Sr₃CaO₄ (strontium calcium oxide) in No. 65
functional: HSE06+BSE
589 nm refractive index with excitonic contributions included: 1.986

La3YSc2Se3S3 in Cm
functional: BEEF-vdW
E_f: -1.93 eV/atom

Cd2Zn3O5 in R-3m
functional: PBEsol
average volume per atom: 11.0 A^3/atom

K₃ScCl₆ (potassium scandium chloride) in No. 148
functional: PBEsol
polycrystalline shear modulus in the Voigt-Reuss-Hill approximation: 6.65 GPa
Hill-averaged Young's modulus: 17.64 GPa
elastic tensor component C11: 30.60 GPa
elastic tensor component C12: 15.60 GPa
elastic tensor component C13: 10.66 GPa

Sn2SeS3 in R-3m, +2.4% biaxial strain in the (0001) plane
functional: LDA
theoretical band gap: 0.57 eV

Cs3TlF4 in R3m, +2% biaxial strain in the (0001) plane, other dimensions held
functional: HSE06
remark: without LO-TO splitting
highest Γ-point phonon frequency: 202 cm-1

LuYO₄ (lutetium yttrium oxide) in No. 8
functional: r2SCAN
lowest zone-center optical phonon frequency (negative if imaginary): 121.8 cm-1
lattice thermal conductivity at 300 K, averaged over x, y and z: 15.37 W/(m·K)
average κ_L at 300 K (isotopically pure): 15.38 W/(m·K)

MoRbTeO₆ in No. 149
functional: HSE06
theoretical band gap: 0.00 eV